## GaKAs2O7 in P-1, no. 2
r²SCAN results
incompressibility: 54 GPa

## ZrYN2 in P4/nmm, no. 129
r²SCAN results
incompressibility: 207 GPa